polar o-phase (Pca21) ZrO2 (001) film with 6 layers of metal ions and vacuum on both sides, polar c axis, 1 × 2 in-plane cell, 2 OH⁻/H⁺ pairs (OH⁻ added to the positive face, H⁺ to the negative face), Nb_Zr and N_O co-doping at 1 and 1 per 53 Å² cell, dopants in the middle layers by r²SCAN+rVV10 (remark: not checked against measurements) -> mean effective co-ordination number of niobium 5.5, average bond length around niobium 2.022 Å, average Bader charge on the niobium atoms 2.75 e, mean cation CN of N 4, average bond length around nitrogen 2.170 Å, average Bader charge on the nitrogen atoms -1.56 e